{"compound": "P42/nmc tetragonal Hf0.25Zr0.75O2, Al on 6.25% of cation sites, compensating O vacancies on 1.56% of O sites", "system": "stress-free, one quasi-random Zr23Hf7Al2O63 cell", "method": "r²SCAN+rVV10", "density ρ [g/cm³]": 6.897}